compound, symmetry, case, theory, remark, smallest C-C bond distance in the core region [Å], max. C-C bond length (dislocation core) [Å]
cubic C, "Fd-3m, #227", "perfect dislocation of pure screw character, Burgers vector 1/2⟨110⟩, line along ⟨110⟩, core structure: glide set, reconstructed with a double period, dipole array with cores 12 Å apart", r2SCAN, not checked against measurements, 1.44, 1.81